DFT results

## orthorhombic Ag3Pd [Pnnm]
PBE results
density of states N(E) averaged over approximately E_F ± 0.2 eV: 0.353 states/eV per atom

## Cu [Fm-3m]
r2SCAN results
density of states N(E) averaged over approximately E_F ± 0.2 eV: 0.283 states/eV per atom
average Fermi velocity: 11.52 10⁵ m/s

## (110)-oriented B2 nickel monoaluminide surface, thickness t = 6.0 Å
PBE results
remark: doubtful: the k-mesh, or the interpolation on it, may be too coarse
density of states N(E) averaged over approximately E_F ± 0.2 eV: 0.463 states/eV per atom

## (110)-oriented L10 ZnNi surface, thickness t = 9.6 Å
PBE results
remark: doubtful
density of states N(E) averaged over approximately E_F ± 0.2 eV: 0.403 states/eV per atom

## rock-salt ScN [Fm-3m]
PBE results
density of states N(E) averaged over approximately E_F ± 0.2 eV: 0.022 states/eV per atom

## (010)-oriented monoclinic NiPdGe2 surface [P21/m], thickness t = 7.0 Å
PBEsol results
remark: doubtful
density of states N(E) averaged over approximately E_F ± 0.2 eV: 0.421 states/eV per atom

## orthorhombic TiHfN [Cmmm]
PBEsol results
density of states N(E) averaged over approximately E_F ± 0.2 eV: 0.449 states/eV per atom
isotropic shear modulus μ (Hill approximation): 121.0 GPa
aggregate Young's modulus Y (VRH): 304.9 GPa

## (110)-oriented CsCl-type HgLa surface, thickness t = 11.1 Å
LDA results
density of states N(E) averaged over approximately E_F ± 0.2 eV: 1.243 states/eV per atom

## (110)-oriented tetragonal AuPt surface [P4/mmm], thickness t = 8.0 Å
PBE results
remark: doubtful: the k-mesh, or the interpolation on it, may be too coarse
density of states N(E) averaged over approximately E_F ± 0.2 eV: 0.860 states/eV per atom

## (001)-oriented B19 PtMo surface, thickness t = 4.9 Å
PBEsol results
density of states N(E) averaged over approximately E_F ± 0.2 eV: 0.914 states/eV per atom

## CuPt-ordered In2AsSb
PBEsol results
density of states N(E) averaged over approximately E_F ± 0.2 eV: 0.041 states/eV per atom

## (11-20)-oriented V2CP MAX phase surface [P63/mmc], thickness t = 7.6 Å
WC results
density of states N(E) averaged over approximately E_F ± 0.2 eV: 0.830 states/eV per atom

## (001)-oriented face-centered cubic palladium surface, thickness t = 11.6 Å
optB88-vdW results
density of states N(E) averaged over approximately E_F ± 0.2 eV: 2.072 states/eV per atom

## (100)-oriented orthorhombic NiCo2VSi2 surface [Pmn21], thickness t = 7.3 Å
rVV10 results
density of states N(E) averaged over approximately E_F ± 0.2 eV: 0.730 states/eV per atom

## HfZrN2 [P-6m2], (11-20) surface, 6.3 Å film
optB88-vdW results
density of states N(E) averaged over approximately E_F ± 0.2 eV: 0.549 states/eV per atom

## (11-20)-oriented hexagonal titanium monosulphide surface [P-6m2], thickness t = 9.7 Å
PBE results
density of states N(E) averaged over approximately E_F ± 0.2 eV: 0.867 states/eV per atom

## hcp rhenium
r2SCAN results
density of states N(E) averaged over approximately E_F ± 0.2 eV: 0.761 states/eV per atom

## 3R-tantalum disulphide, two-dimensional (2D) nanosheet, 2-layer slab
optB88-vdW results
density of states N(E) averaged over approximately E_F ± 0.2 eV: 0.774 states/eV per atom

## monoclinic In5Ag2 [C2/m]
PBEsol results
density of states N(E) averaged over approximately E_F ± 0.2 eV: 0.390 states/eV per atom

## rhombohedral Bi3Se4 [R-3m], two-dimensional (2D) nanosheet, 2-layer slab
PBE+D4 results
density of states N(E) averaged over approximately E_F ± 0.2 eV: 0.357 states/eV per atom

## monoclinic CrTi3N4 [C2/m]
PBEsol results
density of states N(E) averaged over approximately E_F ± 0.2 eV: 0.356 states/eV per atom
spin polarization near the Fermi level: -30.78 %
largest atomic spin magnetic moment: 1.293 μB

## (010)-oriented orthorhombic NiPtV surface [Imm2], thickness t = 3.7 Å
PBEsol results
density of states N(E) averaged over approximately E_F ± 0.2 eV: 2.188 states/eV per atom

## (010)-oriented orthorhombic CoTiSi4 surface [Amm2], thickness t = 3.5 Å
LDA results
density of states N(E) averaged over approximately E_F ± 0.2 eV: 0.758 states/eV per atom

## HfTiSi2 [Pmn21], (100) surface, 9.2 Å film
PW91 results
density of states N(E) averaged over approximately E_F ± 0.2 eV: 0.483 states/eV per atom

## Bi3Sr, (111)-oriented film, thickness: approx. 12 Å
PW91 results
remark: doubtful
density of states N(E) averaged over approximately E_F ± 0.2 eV: 0.673 states/eV per atom

## SnMg, (100)-oriented film, film thickness ~11 Å, plane indexed on the ordered lattice, Ca replacing the outermost Mg atoms
LDA results
remark: doubtful
density of states N(E) averaged over approximately E_F ± 0.2 eV: 0.521 states/eV per atom

## (100)-oriented tetragonal ZrCo2Si2 surface [I4/mmm], thickness t = 3.7 Å
revPBE results
density of states N(E) averaged over approximately E_F ± 0.2 eV: 0.894 states/eV per atom

## (100)-oriented monoclinic WTiGe2Si2 surface [C2], thickness t = 8.3 Å
LDA results
density of states N(E) averaged over approximately E_F ± 0.2 eV: 0.557 states/eV per atom

## (110)-oriented cubic Ga2IrLi surface [Fm-3m], thickness t = 6.4 Å
PBEsol results
density of states N(E) averaged over approximately E_F ± 0.2 eV: 0.438 states/eV per atom

## (010)-oriented orthorhombic Zr2HfCN2 surface [Imm2], thickness t = 4.6 Å
PBEsol results
density of states N(E) averaged over approximately E_F ± 0.2 eV: 0.468 states/eV per atom

## (11-20)-oriented rhombohedral calcium subnitride surface [R-3m], thickness t = 8.9 Å
WC results
density of states N(E) averaged over approximately E_F ± 0.2 eV: 0.261 states/eV per atom

## Ti2SiGe [C2/m], (100) surface, 8.7 Å film
r2SCAN+rVV10 results
density of states N(E) averaged over approximately E_F ± 0.2 eV: 0.636 states/eV per atom